Simulation summary

- gaseous AlBr3(CO), name: tribromo(carbonyl)aluminium: ωB97X-D3(BJ) zero-point energy 0.306 eV, lowest harmonic wavenumber 50 cm-1, highest harmonic wavenumber 2323 cm-1